DFT results

Ba2GeSe4 (space group P21/m) was studied in r²SCAN+rVV10, where its energy cost of the most favourable interchange of two atoms of different species equals 4.62 eV.

tetragonal YRu2Si2 (space group I4/mmm, #139) was studied in r2SCAN, where its energy cost of the most favourable interchange of two atoms of different species equals 3.66 eV.

Within r²SCAN+rVV10, trigonal Lu3SbSe2 (space group P-3m1, #164) is found to have an energy cost of the most favourable interchange of two atoms of different species of 5.70 eV.

Within HSE06, Ag2ZnIn2S5 (space group Cm) is found to have an energy cost of the most favourable interchange of two atoms of different species of 0.06 eV.

Within r²SCAN+rVV10, cubic Ni2MnGa (space group Fm-3m, #225) (elements: metals) is found to have an energy cost of the most favourable interchange of two atoms of different species of 0.67 eV.

Within r2SCAN, hexagonal Nb2Mn3Ir (space group P63/mmc, #194) is found to have an energy cost of the most favourable interchange of two atoms of different species of 0.47 eV.

Within r2SCAN, kesterite Ag2ZnGeS4 (space group I-4) is found to have an energy cost of the most favourable interchange of two atoms of different species of 0.57 eV.

Within r²SCAN+rVV10, cubic SiAs4Se8 (space group F-43m, #216) is found to have an energy cost of the most favourable interchange of two atoms of different species of 1.02 eV.

Y2AgSe (space group Cmcm) was studied in r2SCAN, where its energy cost of the most favourable interchange of two atoms of different species equals 3.03 eV.

Within r2SCAN, monoclinic CuMg2InSe4 (space group Cm, #8) is found to have an energy cost of the most favourable interchange of two atoms of different species of 0.10 eV.

Within r2SCAN, monoclinic Ag4CdGe2S7 (space group Cc, #9) is found to have an energy cost of the most favourable interchange of two atoms of different species of 0.01 eV.

cubic AuGeTe (space group P213, #198) (elements: metals) was studied in r²SCAN+rVV10, where its energy cost of the most favourable interchange of two atoms of different species equals 0.59 eV.